We ran GGA-PBEsol on NaTlSb<sub>2</sub>S<sub>4</sub> (C2/m) and found that its formation energy is -0.51 eV/atom. When SnSi<sub>5</sub> (P3m1) is calculated with LDA, the formation energy is 0.11 eV/atom. We ran GGA-PBE on In<sub>2</sub>GaAlN<sub>4</sub> (Pm) and found that its formation energy is -0.35 eV/atom. When ZrNbO<sub>4</sub> (P4/mmm) is calculated with r²SCAN, the formation energy is -3.10 eV/atom. When CoPd2Ni (Cmmm) is calculated with PET-OMat-S (machine-learned potential), the formation energy is 0.05 eV/atom. When Ga<sub>4</sub>As<sub>3</sub>P (P-43m) is calculated with r²SCAN, the formation energy is -0.46 eV/atom. When In<sub>5</sub>P<sub>2</sub>As<sub>3</sub> (R3m) is calculated with revPBE+D3(BJ) (remark: doubtful: it includes the strain energy of another functional's geometry), the formation energy is -0.13 eV/atom. When CoMn (Pmmn) is calculated with GGA-PBEsol, the formation energy is 0.02 eV/atom. When La<sub>3</sub>ScGe<sub>3</sub> (P-6m2) is calculated with GGA-PBE, the formation energy is -0.71 eV/atom. We ran GGA-PBE on GaScO<sub>3</sub> (R32) (remark: doubtful: it includes the strain energy of another functional's geometry) and found that its formation energy is -2.62 eV/atom. When tetragonal SrTiO<sub>3</sub> (I4/mcm) is calculated with SevenNet-0+D3(BJ) (machine-learned potential), the formation energy is -3.28 eV/atom. As measured, SrTiO3 (perovskite, Pm-3m) has a formation enthalpy of -397 kcal/mol (298 K). When Ru<sub>3</sub>NiGeSi<sub>3</sub> (Pm) is calculated with LDA (remark: doubtful: it includes the strain energy of another functional's geometry), the formation energy is -0.52 eV/atom. When BaSrTi<sub>2</sub>O<sub>6</sub> (Amm2) is calculated with GGA-PBEsol, the formation energy is -3.05 eV/atom. We ran GGA-PBE on MgZnO<sub>2</sub> (P-6m2) and found that its formation energy is -2.00 eV/atom. We ran PBE+U on Na<sub>2</sub>Ti<sub>8</sub>CrO<sub>19</sub> (C2/m) and found that its formation energy is -3.20 eV/atom. When MnCuTe<sub>2</sub> (P4/mmm) is calculated with PET-OMat-S (machine-learned potential), the formation energy is -0.03 eV/atom.